DFT results

SrPd8Zn4 [I4/mmm] by r2SCAN meta-GGA => magnitude of the Zn quadrupole coupling constant 11.3 MHz, position of the highest-frequency peak in the zinc NQR spectrum 3.39 MHz